Crystal  Case  Theory  Remark  Charge state stable for all Fermi levels in the Ge band gap [e]
regular Ge-Ge bond with added H and F near the interface of GeO2 on Ge(001)  1.1 Å from interface 1 on the Ge side  r²SCAN  one site in one model; shallow levels aren't counted  0.00